DFT results

r2SCAN+rVV10 gives the band of the Ga-O stretch of O bonded to Ga and Hf (mixed with the bend of OH bonded to Hf; the lower in wavenumber of 2 such; 2 modes per cell) at the reacting site after the step Hf-O-H* + GaMe3 → Hf-O-GaMe2* + CH4 (earlier: HfCl4 binds at O-H and loses Cl as HCl, then H2O replaces the grafted group's Cl with OH, releasing HCl (three times)) on α-cristobalite SiO2(101) with a single-silanol density of 4.9 nm⁻² (computational cell 1.6 nm² in area) (remark: the product may have lower forms; less sure, as it couples to atoms that were held) a portion of the band attributable to the stated motion of 21 %.